When PaH2Te in Pmmn, No. 59 is calculated with r²SCAN, the mean Bader basin volume (Pa) is 19.6 Å³, the mean Bader basin volume (H) is 5.9 Å³ and the mean Bader basin volume (Te) is 31.0 Å³.
We ran r²SCAN on LaMg4Ag5 in P4/mmm, No. 123 and found that its mean Bader basin volume (La) is 24.1 Å³, its mean Bader basin volume (Mg) is 6.4 Å³ and its mean Bader basin volume (Ag) is 29.4 Å³.
We ran r²SCAN on Y4MgAl3 in P4/mmm, No. 123 and found that its mean Bader basin volume (Y) is 18.8 Å³, its mean Bader basin volume (Mg) is 14.8 Å³ and its mean Bader basin volume (Al) is 34.4 Å³.
When RhGeS in P21, No. 4 is calculated with r²SCAN, the mean Bader basin volume (Ge) is 15.6 Å³, the mean Bader basin volume (Rh) is 16.0 Å³ and the mean Bader basin volume (S) is 17.8 Å³.